Formula  Symmetry  Case  Theory  Result
Cd4SeTe3  Pmm2  Sb(Te) defect  the study of a defect (r2SCAN+rVV10, against HSE06's band edges, with one trapped carrier's self-interaction removed)  E_form (mid-gap Fermi level, growth conditions favoring the defect) 0.81 eV
CaSi2O5  P-1  interstitial Ag  the study of a defect (r2SCAN, against HSE06's band edges)  E_form (mid-gap Fermi level, growth conditions favoring the defect) 5.10 eV; interstitial formation energy at mid-gap (elemental reference) 5.10 eV
Be2GeP4Sn  I-4  Ga(Ge) defect  the study of a defect (r2SCAN, against HSE06's band edges)  E_form (mid-gap Fermi level, growth conditions favoring the defect) -0.03 eV; defect formation energy at mid-gap on the lowest-energy site under the most favorable growth conditions -0.03 eV
CaO8Si3Zn  P-1  Al(i) defect  the study of a defect (r2SCAN, against HSE06's band edges)  E_form (mid-gap Fermi level, growth conditions favoring the defect) 4.05 eV; interstitial formation energy at mid-gap (elemental reference) 0.58 eV